Simulation summary

an optimally tuned hybrid (PBE-based) run on trigonal Sc₄Y₂O₉ [P3̄c1, no. 165] finished: tuned share of exact exchange at short range = 27.1 %, spread of the Wannier function that it's tuned on = 1.14 Å²